Simulation summary

Crystal & System & Theory & Remark & Harmonic free energy of adsorption at 10 Pa (200 °C) [eV] & Harmonic free energy of adsorption at 10 Pa (300 °C) [eV] & Harmonic free energy of adsorption at 10 Pa (400 °C) [eV] \\
\hline
C2H2 on Si-terminated CoSi2(111) & - & rev-vdW-DF2 & this method missed its lab check on binding energies & -1.18 & -0.92 & -0.65 \\
Ru(C6H6)(chd) adsorbed on Ru(0001) & chd: 1,3-cyclohexadiene & r2SCAN+rVV10//rev-vdW-DF2 & the same calculation in rev-vdW-DF2 missed its lab check on binding energies & -0.84 & -0.57 & -0.30 \\
SiF2 adsorbed on Si-terminated C49-TiSi2(021) (axes a < c < b) & - & r2SCAN+rVV10//rev-vdW-DF2 & the same calculation in rev-vdW-DF2 missed its lab check on binding energies & -1.09 & -0.84 & -0.59 \\
ZnF2 adsorbed on Rh(111) & - & optB88-vdW//rev-vdW-DF2 & the same calculation in rev-vdW-DF2 missed its lab check on binding energies; some starts fell apart, so it may be short-lived & -0.31 & -0.10 & 0.11 \\
adsorbed AlHBr2 on W(110) & - & optB88-vdW//rev-vdW-DF2 & the same calculation in rev-vdW-DF2 missed its lab check on binding energies; some starts fell apart, so it may be short-lived & -1.58 & -1.31 & -1.05 \\
CH3CHCH2 on the mixed aluminum/rhodium-terminated RhAl (110) surface & - & optB88-vdW//rev-vdW-DF2 & the same calculation in rev-vdW-DF2 missed its lab check on binding energies & 0.31 & 0.57 & 0.82 \\
adsorbed MoCl4 on Mo(321) & - & RPBE//rev-vdW-DF2 & the same calculation in rev-vdW-DF2 missed its lab check on binding energies; some starts fell apart, so it may be short-lived & -2.45 & -2.17 & -1.89 \\
adsorbed acacH on Ir(111) & Hacac: acetylacetone (enol) & rev-vdW-DF2 & this method missed its lab check on binding energies & 0.00 & 0.30 & 0.60 \\
CpH adsorbed on Ni-terminated δ-Ni2Si(100) (axes b < a < c) & - & optB88-vdW//rev-vdW-DF2 & the same calculation in rev-vdW-DF2 missed its lab check on binding energies & -0.69 & -0.41 & -0.14 \\
SiCl4 adsorbed on Si-terminated tetragonal WSi2(112) & - & optB88-vdW//rev-vdW-DF2 & the same calculation in rev-vdW-DF2 missed its lab check on binding energies & 0.66 & 0.89 & 1.11 \\
CH3Br/β-Mo2N(001) (mixed Mo/N termination) & - & optB88-vdW//rev-vdW-DF2 & the same calculation in rev-vdW-DF2 missed its lab check on binding energies & 0.19 & 0.41 & 0.62 \\
Al(CH3CH(CH2)CH3)Br2 adsorbed on Al-terminated Al3Ta(110) & - & rev-vdW-DF2 & this method missed its lab check on binding energies & -0.80 & -0.51 & -0.23 \\